AlBNSb [Cm] was studied in r2SCAN+rVV10, where its mean distance from the Sb site to its first shell of neighbours equals 2.237 Å.
Within PBEsol, AlB2N2Sb [Cm] is found to have a mean distance from the Sb site to its first shell of neighbours of 2.293 Å.